DFT (r2SCAN) run on Sc2Pd2Ga3Al (Cm) finished: plasma frequency = 4.10 eV, rms Fermi velocity = 5.18 ×10⁵ m/s, resistivity times mean free path = 16.0 ×10⁻¹⁶ Ω m², lowest plasma frequency = 3.59 eV, highest plasma frequency = 4.65 eV, resistivity times mean free path along best axis = 12.4 ×10⁻¹⁶ Ω m²
DFT (r2SCAN) run on YScFe4 (F-43m) finished: wavelength (dip in reflectance) = 410 nm, reflectance (dip in reflectance) = 47 %
r2SCAN+rVV10 shifted to the HSE06 gap run on Rb4Pr3BiS8 (No. 166) finished: refractive index at 589 nm (across c) = 2.46, refractive index at 589 nm (along c) = 2.28
r2SCAN+rVV10 run on VTc2O9 (No. 36) finished: largest spin moment within a sphere = 0.52 μB, best other order less best altermagnet = -27 meV per magnetic atom
DFT (r2SCAN) run on VFe3Pt12 (No. 123) finished: sizes of spin moments (with spin-orbit coupling, V) = 1.46 μB, sizes of spin moments (with spin-orbit coupling, Fe) = 3.59 μB, net spin moment (with spin-orbit coupling) = 5.97 μB per formula unit
r2SCAN+rVV10 run on TlSbCl6 (C2/c) finished: field gradient Vzz (Tl) = -1.10 ×10²¹ V/m², field gradient's asymmetry (Tl) = 0.00, field gradient Vzz (Sb) = 1.25 ×10²¹ V/m², field gradient's asymmetry (Sb) = 0.13, quadrupole coupling size (Sb) = 16.4 MHz, highest NQR line (Sb) = 4.90 MHz
DFT (r2SCAN) run on EuAg2SnS4 (No. 23) finished: mean Bader basin volume (Ag) = 20.9 Å³, mean Bader basin volume (Eu) = 21.7 Å³, mean Bader basin volume (Sn) = 17.0 Å³, mean Bader basin volume (S) = 27.1 Å³
DFT (r2SCAN) run on SrCaRhCu (Amm2) finished: quadrupole coupling size (Cu) = 22.7 MHz, highest NQR line (Cu) = 12.8 MHz
DFT (r2SCAN) run on BiAm3O3 (No. 12) finished: electrons per atom (filled shells, Bi 6s) = 1.5, band centre from the Fermi level (filled shells, Bi 6s) = -10.50 eV, electrons per atom (filled shells, Bi 6p) = 3.4, band centre from the Fermi level (filled shells, Bi 6p) = -1.83 eV, electrons per atom (filled shells, Am 6d) = 1.4, band centre from the Fermi level (filled shells, Am 6d) = -3.97 eV
DFT (r2SCAN) run on MgNi2Zn2 (No. 127) finished: permittivity at 633 nm (ε1) = -4.5, permittivity at 633 nm (ε2) = 15
r2SCAN+U run on Sr2FeGaO5 (No. 36) finished: electrons per atom (filled shells, O 2p) = 5.2, band centre from the valence band top (filled shells, O 2p) = -2.05 eV
DFT (r2SCAN) run on ZrPt3Zn2 (No. 164) finished: permittivity at 633 nm (ε1) = -5.4, permittivity at 633 nm (ε2) = 16